- Ti4C3O(11-20) (R-3m, #166), 7.6 Å thick: MS0 (remark: doubtful: it includes the strain energy of another functional's geometry) surface energy per unit area 3.18 J m-2
- Mg2CdZnO4(100) (I-42m, #121), 4.7 Å thick: MACE-MPA-0 (machine-learned potential) surface energy per unit area 2.01 J m-2
- Rh8Cu(100) (I4/mmm, #139), 8.0 Å thick: PET-OMat-S (machine-learned potential) surface energy per unit area 2.28 J m-2
- Sr2PdO4(010) (Pbam, #55), 4.9 Å thick: MACE-MPA-0+D3(BJ) (machine-learned potential) surface energy per unit area 1.67 J m-2
- NbFe4Pt5(110) (P4/mmm, #123), 7.7 Å thick: PBEsol surface energy per unit area 2.57 J m-2
- SrMgZnGe2(100) (I-4m2, #119), 10.9 Å thick: LDA (remark: doubtful: it includes the strain energy of another functional's geometry) surface energy per unit area 0.98 J m-2
- Co3Pd3Ni(11-20) (R3m, #160), 6.5 Å thick: PBEsol surface energy per unit area 2.11 J m-2
- FrLiPo(100) (P4/nmm, #129), 15.4 Å thick: HSE12s+SOC (remark: doubtful: it includes the strain energy of another functional's geometry) surface energy per unit area 0.21 J m-2